## pristine (111) facet of Au, ordered monolayer of the phosphonic acid C4H11O3P (R-PO(OH)2 → RPO3* + H2, R = butyl), areal density 3.92 nm⁻², 2-molecule supercell
optB88-vdW on rev-vdW-DF2 geometries results
remark: this kind of calculation missed its lab check; such changes were mostly too negative; noisy by about 0.05 eV; without the herringbone reconstruction
work function shift ΔΦ on coating: 0.09 eV

## Si4O5N2 (amorphous), reaction Si-O + HCl → Si-Cl + H-O of one molecule with one Si-O bond, one site selected for a low-lying transition state and product, d(Si–O) = 1.64 Å, ∠Si–O–Si = 94°, attacked Si with 3 O and 1 N neighbors, leaving O with 2 Si
r²SCAN+rVV10 results
remark: this method missed its lab check on reaction energies; a learned potential made the glass
E(product) − E(empty glass) − E(free molecule): -0.56 eV

## diamond (space group Fd-3m) doped with 1.56 at.% substitutional indium on carbon sites (2.8×10²¹ atoms/cm³), neutral dopants in a periodic supercell, undoped r2SCAN lattice parameters, without SOC
HSE06 on r²SCAN geometries results
remark: not checked against measurements; the valence band edge is ill-defined
doping-induced shift of the lowest level of the split valence band edge (majority spin): -0.815 eV
spectral weight of the lowest level of the split valence band edge (majority spin): 53 %
shift due to doping of the second-lowest majority-spin level arising from the splitting of the valence band maximum (VBM): 0.995 eV
majority-spin spectral weight of the second-lowest VBM sublevel: 41 %

## gas-phase reaction TaBr4I + HI → TaBr3I2 + HBr
ωB97M-V//ωB97X-D3(BJ) results
remark: this method missed its lab check on transition metals' reaction enthalpies
ΔH_rxn at 298 K: 13.2 kJ/mol
ΔG of reaction at 100 °C and 1 bar: 14.0 kJ/mol
ΔG of reaction at 200 °C and 1 bar: 14.4 kJ/mol
ΔG of reaction at 300 °C and 1 bar: 14.7 kJ/mol
ΔG of reaction at 400 °C and 1 bar: 15.1 kJ/mol

## isolated slab with 6 metal-atom layers built from bulk P21/c HfO2 in the (-111) orientation, 2 H2O on each face, 2 Gd_Hf + 1 V_O per 44 Å² cell, dopants mid-film
r²SCAN+rVV10 results
remark: not checked against measurements
average effective coordination number (ECN) of gadolinium atoms: 6.45
mean Gd–ligand bond length: 2.284 angstrom
mean Bader charge qB of gadolinium: 2.11 e
min. Gd–Gd pair distance: 3.57 angstrom
closest Gd-to-O-vacancy distance: 1.88 angstrom
avg. bond-vector change (far from dopants): 0.05 angstrom

## a free-standing (201) film of 8 cation layers cut from antipolar orthorhombic (Pbca) Hf0.5Zr0.5O2, indexed on a 10.0 × 5.2 × 5.1 Å cell, Hf and Zr in alternate planes, with 3 H2O taken up on each face per 75 Å² cell
one-shot HSE06 on r²SCAN+rVV10 orbitals and geometries results
remark: this method missed its lab check; sensitive to the arrangement of H; the k-mesh can miss a band edge
ionisation energy I from bulk Ev at the face with higher E_vac: 8.06 eV
ionization energy (IE) from the bulk VBM to the lower of the two faces' vacuum levels: 7.70 eV

## zircon-type HfO4Si, Rh_Si
DD-RSH-CAM results
zero-phonon line (ZPL) for electron capture at q = 0: 4.80 eV
Franck-Condon shift dFC for capture of an electron by a center of charge 0: 1.08 eV
mean phonon energy of the q → q − 1 electron-capture transition with q = 0: 83 meV
classical barrier height Eb for radiationless electron capture at defect charge 0: 3.19 eV
luminescence band maximum for radiative capture of an electron by the defect with charge 0: 3.72 eV
300 K emission peak width (FWHM) for capture of a CBM electron by the 0 charge state: 0.73 eV

## A-type La2O3, N_O, net magnetization 0 μB (q = +5), 1 μB (q = +4)
r2SCAN meta-GGA results
remark: an unsure charge correction; such energies were too low in their lab check
classical (Franck-Condon) emission energy for radiative electron capture at charge +5: 2.57 eV

## the aqueous cleavage of the Si-Si bond of SiF3-Si(SiH3)(GeH3)2 (a cluster model of SiGe) by water, 3 further explicit waters, in pure water, associative path
ωB97M-V/SMD//B3LYP-D4 results
remark: this method missed its lab check
electronic energy of the reactant complex relative to the isolated reactants: -28.0 kJ/mol
electronic energy of the first transition structure (Si–O formation accompanied by H transfer) measured from the reactants at infinite separation: 9.8 kJ/mol
electronic energy of the adduct intermediate relative to the separated reactants: -46.6 kJ/mol
ZPE-uncorrected electronic energy of TS2 relative to separated reactants, Si-Si breaking plus 2 H transfers: 25.4 kJ/mol
Eel(product complex) − Eel(separated reactants): -118.2 kJ/mol

## wurtzite AlN (P63mc), Ca on Al's site next to Ca on Al's site, charge -1, spin 1/2, about Cs symmetry, nucleus: Al with 4 N at 1.87 to 1.90 Å, 4.5 Å from the atom with the most spin, mean of 2 alike
DD-PBE0 on HSE06 geometries results
remark: the isotropic part lacks core polarization
²⁷Al isotropic hyperfine coupling constant: 3.15 MHz
²⁷Al anisotropic hyperfine constant b (A∥ = a + 2b): 1.30 MHz

## sapphire (Al2O3), Au_i, charge 0, spin 1/2, about C1 symmetry, nucleus: O with 4 Al at 1.84 to 2.10 Å, 2.68 Å from the atom with the most spin
r²SCAN on HSE06 geometries results
remark: this charge is never the stable one; in a test radical the isotropic part was over 25% off the all-electron value
a_iso(¹⁷O): -46.1 MHz
anisotropic ¹⁷O hyperfine coupling constant b (A∥ = a + 2b): -3.86 MHz

## Si2Ti (Cmcm, #63), S_i, alternative low-energy configuration, S coordinated to 3 Si and 2 Ti, 1.36 Å from the closest Si site of the defect-free lattice
PBEsol on rescaled r²SCAN geometries results
remark: not checked against measurements
E − E_ref (no ZPE, ref. = most stable site in r2SCAN, with S adjacent to 3 Si + 2 Ti): -0.04 eV